DFT results

| Formula | Case | Functional | Remark | Energy of mixing from As2Se3 and As2S3 as such sheets [meV/atom] |
|---|---|---|---|---|
| As4SeS5 | sheet | WC | doubtful: it includes the strain energy of another functional's geometry | -5.749 |